{"formula": "the first transition state in the aqueous cleavage of the Si-O bond of Si-OH at a corner of the cube Si8O12, whose other corners bear H (a cluster model of SiO2) by HF", "case": "3 further explicit waters, etchant at 1 mol/L, associative path; at this point: Si-F forms and 2 H transfers", "xc": "B3LYP-D4/C-PCM", "length of the Si–O bond to the leaving group [Å]": 1.659, "unsigned wavenumber of the imaginary mode [1/cm]": 324, "interatomic distance r(Si-F) for the developing bond [Å]": 1.904, "attack angle relative to the bond to the leaving group [deg]": 85}
{"formula": "third intermediate in the aqueous cleavage of the Si-O bond of Si(OH)F2-OH by water", "case": "3 further explicit waters, in pure water, associative path; at this point: adduct", "xc": "B3LYP-D4/C-PCM", "length of the Si–O bond to the leaving group [Å]": 1.847}
{"formula": "fourth intermediate in the aqueous cleavage of the Si-O bond of Si(NH2)3-OSiH3 (a cluster model of silicon oxynitride) by HF with HCl", "case": "3 further explicit waters, etchant at 1 mol/L, its parts already together, associative path; at this point: adduct", "xc": "B3LYP-D4/C-PCM", "length of the Si–O bond to the leaving group [Å]": 1.981, "Si–F bond distance (new bond) [Å]": 1.702, "angle subtended at the central atom by the added group and the leaving group [deg]": 82}
{"formula": "the third transition state in the aqueous cleavage of the Si-O bond of SiF3-OSn(OH)3 (a cluster model of a silicate of Sn) by water (helped by H3PO4)", "case": "3 further explicit waters, etchant at 1 mol/L, associative path; at this point: H transfer", "xc": "B3LYP-D4/C-PCM", "length of the Si–O bond to the leaving group [Å]": 1.683, "unsigned wavenumber of the imaginary mode [1/cm]": 662}
{"formula": "second transition state in the aqueous cleavage of the Si-O bond of SiF-O at a corner of the prism Si6O9, on the edge between its two triangles, whose other corners bear H (a cluster model of SiO2) by water (helped by H3PO4)", "case": "3 further explicit waters, etchant at 1 mol/L, associative path; at this point: H transfer", "xc": "B3LYP-D4/C-PCM", "length of the Si–O bond to the leaving group [Å]": 1.684, "unsigned wavenumber of the imaginary mode [1/cm]": 406}
{"formula": "third intermediate in the aqueous cleavage of the Si-O bond of Si(C(CH3)3)(OH)2-OSiH3 (a cluster model of a low-k film or a silane's monolayer) by HF with H3O⁺", "case": "3 further explicit waters, etchant at 1 mol/L, its parts already together, associative path; at this point: adduct", "xc": "B3LYP-D4/C-PCM", "length of the Si–O bond to the leaving group [Å]": 2.003, "Si–F bond distance (new bond) [Å]": 1.695, "angle subtended at the central atom by the added group and the leaving group [deg]": 169}
{"formula": "third transition state in the aqueous cleavage of the Si-O bond of Si(CH3)F2-OSiH3 (a cluster model of a low-k organosilicate) by H3PO4", "case": "3 further explicit waters, etchant at 1 mol/L, associative path; at this point: Si-O breaks", "xc": "B3LYP-D4/C-PCM", "length of the Si–O bond to the leaving group [Å]": 2.261, "unsigned wavenumber of the imaginary mode [1/cm]": 102}
{"formula": "the first transition state in the aqueous cleavage of the Si-O bond of Si(CH3)2(OH)-OSiH3 (a cluster model of a low-k organosilicate) by F⁻ with NH4⁺", "case": "3 further explicit waters, etchant at 1 mol/L, its parts already together, associative path; at this point: Si-F forms", "xc": "B3LYP-D4/C-PCM", "length of the Si–O bond to the leaving group [Å]": 1.734, "unsigned wavenumber of the imaginary mode [1/cm]": 136, "interatomic distance r(Si-F) for the developing bond [Å]": 2.233, "attack angle relative to the bond to the leaving group [deg]": 171}